Computed values

MgZnTe2 in I-42d; GW (G0W0 from r2SCAN); computed bandgap 3.3 eV
Ti4ZnInO2 in P-6m2; r²SCAN; spectral reflectance R(λ) at 450 nm 52 %; spectral reflectance R(λ) at 550 nm 58 %; spectral reflectance R(λ) at 633 nm 57 %; spectral reflectance R(λ) at 650 nm 57 %
Cs4PbU3S12 in Im-3m; r2SCAN+rVV10; shortest U–S bond length 2.43 Å; shortest Pb–S bond length 2.82 Å; shortest Cs–S bond length 3.71 Å
SrCa2Ti2O7 in P42/mnm; r²SCAN; mh* (ab plane) 5.4 m_e; m*h,∥c 8.7 m_e
Ba2Au4Zn3Al in P-4m2; r²SCAN; shortest Au–Al bond length 2.65 Å; shortest Au–Zn bond length 2.65 Å; shortest Ba–Au bond length 3.42 Å
Ni3Pd7 in C2/m; r²SCAN; computed bandgap 0.0 eV
Hf3Ir2In3 in P-62m; r²SCAN; spectral reflectance R(λ) at 450 nm 53 %; spectral reflectance R(λ) at 550 nm 58 %; spectral reflectance R(λ) at 633 nm 57 %; spectral reflectance R(λ) at 650 nm 57 %
Li3BaP2 in C2/m; r²SCAN; valence-band separation Ev1 − Ev2 0.19 eV
LaCrWO6 in P-31c; r2SCAN+U; computed minimum direct band gap 2.65 eV; computed band-gap energy (incl. SOC) 2.51 eV
PdPt6Cu in Fm-3m; r²SCAN; C11 326 GPa; C12 212 GPa; C44 93.1 GPa
In2PoS4 in I4/m; r2SCAN+rVV10; valence-band separation Ev1 − Ev2 0.76 eV
NiSb2F8 in C2/c; r2SCAN+U; electron density-of-states effective mass 17 m_e; electron effective density of states (Nc) at 300 K 1.7e+21 cm^-3; E(next same-spin CB) − E(lowest CB) 0.00 eV; effective mass of a hole (m*h) 7.5 m_e; hole DOS effective mass 8.1 m_e; effective valence band density of states (300 K) 5.7e+20 cm^-3